DFT results

rev-vdW-DF2//r²SCAN+rVV10 gives the reaction O-H* + CrCp2 → O-Cr(C5H5)* + CpH (first ligand exchange) on hydroxylated (101) surface of α-cristobalite SiO2, 4.9 OH nm⁻², all single silanols (periodic surface cell, 1.63 nm²) (remark: r2SCAN+rVV10 missed its lab check on barriers; a spin crossing wasn't calculated) an Ea (relative to the adsorbed state) of 0.93 eV, an energy of the transition state above the separated reactants of 0.31 eV and a reverse barrier from the adsorbed products of 0.76 eV.

r2SCAN meta-GGA gives an In atom (bonded to 6 O at 2.14 to 2.43 Å) in amorphous InGaO_x (In/Ga = 2/1) (defect-free, melt-quenched sample 3) (remark: such values missed their lab check, which had only other elements; a learned potential made the glass) a ¹¹⁵In NMR quadrupolar coupling parameter C_Q of 164 MHz and an electric-field-gradient (EFG) asymmetry η of 0.63.

r²SCAN+rVV10 gives a surface Cu atom (bonded to 2 H and O, and to Si of the adsorbate; 0.3 Å below the adsorbate-free surface's top heavy atom) beside reacted SiH3(NiPr2) (split into C6H16NSi (on Cu and O) and H (on Cu)) on Cu2O(111) (clean surface) (at a coverage of 0.81/nm²) (remark: another termination may be more stable; the surface is metastable, as it has a lower form; includes a rearrangement of the slab; other products may be lower) a Cu-H bond length (min) of 1.67 Å, a maximum bond distance r_max(Cu–H) of 1.78 Å, an internuclear distance of the copper-oxygen bond of 1.92 Å and a substrate–adsorbate bond distance d(Cu–Si) of 2.80 Å.

r²SCAN+rVV10 predicts that the reaction Si-N + HBr → Si-Br + H-N of one molecule with one Si-N bond in a-SiOCN containing 11 at.% H (Si40O40N18C10H14 cell) (N bound to 3 Si is displaced from Si with 3 O and 1 N ligands, at a single representative 1.73 Å bond forming Si–N–Si angles of 115° and 122°) (remark: this method missed its lab check on reaction energies; the glass is a bond-switching model) has a reaction energy ΔE referenced to the isolated molecule and the bare glass, negative if favorable of 0.59 eV.

HSE06 on r²SCAN+rVV10 geometries predicts that rock salt AlN with As on 8.33% of the anion sites (Al48N44As4 supercell, cell shape and volume relaxed to zero stress) (remark: not checked against measurements) has a VBO vs. wurtzite phase, anion-site alignment of 1.13 eV and a ΔEc relative to wurtzite (anion-aligned) of -0.85 eV.

r²SCAN+rVV10 on rev-vdW-DF2 geometries gives an ordered monolayer of the alkyne C14H26 (R-C≡CH → RCC* + ½ H2, R = dodecyl) on clean silver (111) surface (areal density 3.97 nm⁻², 2-molecule supercell) (remark: not checked against measurements) a reaction energy per molecule relative to the uncoated surface and gas-phase molecules (negative = favorable) of -1.17 eV and a substrate work function before coating of 4.55 eV.

DD-PBE0 on HSE06 geometries gives a N–Be defect pair (NC–BeC) in cubic C (Fd-3m) (charge +1, spin 1, about C3v symmetry, nucleus: C with 4 C at 1.54 to 1.55 Å, 2.43 Å from the atom with the most spin, mean of 6 alike) an isotropic ¹³C hyperfine coupling constant of 5.97 MHz, a ¹³C anisotropic hyperfine parameter b (A∥ = a + 2b) of 2.42 MHz and a ∫(ρ↑ − ρ↓) dV over the atom's Voronoi cell of 0.034 electrons.

RPBE at r²SCAN's lattice gives a Sr–Si defect pair (SrHf–SiHf) in orthorhombic HfO2 (Pca2_1) (C1-symmetric defect with net charge -2) an average distance between the defect Si atom and 4 neighboring O atoms of 1.698 Å.